DFT results

Q: What does r²SCAN+rVV10 give for defect chalcopyrite CdGa2Se4 (space group I-4)?
A: The isochoric specific heat at 298 K is 0.291 J/(g K).

Task: estimate the r²SCAN+U result for Sm<sub>2</sub>CoS<sub>2</sub>O<sub>14</sub>Te<sub>2</sub> (space group P-1).
Answer: isochoric specific heat at 298 K 0.411 J/(g K)

Task: estimate the r²SCAN+U result for NiSeO<sub>2</sub> (space group P1).
Answer: isochoric specific heat at 298 K 0.477 J/(g K)

Task: estimate the r²SCAN+rVV10 result for CuErBaSe<sub>3</sub> (space group Cmcm).
Answer: isochoric specific heat at 298 K 0.239 J/(g K)

Task: estimate the r²SCAN result for ThAsO<sub>4</sub>F (space group C2/m).
Answer: isochoric specific heat at 298 K 0.344 J/(g K)

Q: What does r²SCAN give for Cu<sub>3</sub>CsO<sub>2</sub> (space group P-3m1)?
A: The isochoric specific heat at 298 K is 0.356 J/(g K).

Q: What does r²SCAN give for CuErS<sub>2</sub> (space group Pnma)?
A: The isochoric specific heat at 298 K is 0.314 J/(g K).

Task: estimate the r²SCAN result for WLiNa<sub>3</sub>O<sub>5</sub> (space group P-1).
Answer: isochoric specific heat at 298 K 0.575 J/(g K)

Task: estimate the r²SCAN result for Ag<sub>2</sub>P<sub>2</sub>O<sub>7</sub> (space group C2/c).
Answer: isochoric specific heat at 298 K 0.477 J/(g K)

Task: estimate the r²SCAN+rVV10 result for HgO (space group P3221).
Answer: isochoric specific heat at 298 K 0.197 J/(g K)

Q: What does r²SCAN give for BaSrTiO4 (space group I4mm)?
A: The isochoric specific heat at 298 K is 0.432 J/(g K).

Task: estimate the r²SCAN+rVV10 result for CH<sub>2</sub>HgN<sub>5</sub> (space group P2<sub>1</sub>/c).
Answer: isochoric specific heat at 298 K 0.380 J/(g K)

Task: estimate the r²SCAN result for Tc<sub>2</sub>SrO<sub>8</sub> (space group R-3).
Answer: isochoric specific heat at 298 K 0.493 J/(g K)

Q: What does r²SCAN+U give for V<sub>2</sub>Gd<sub>5</sub>O<sub>12</sub> (space group C2)?
A: The isochoric specific heat at 298 K is 0.346 J/(g K).

Task: estimate the r²SCAN+U result for MnPrGeO<sub>5</sub> (space group P-1).
Answer: isochoric specific heat at 298 K 0.433 J/(g K)

Task: estimate the r²SCAN+rVV10 result for Ga<sub>2</sub>MgSe<sub>4</sub> (space group R-3m).
Answer: isochoric specific heat at 298 K 0.341 J/(g K)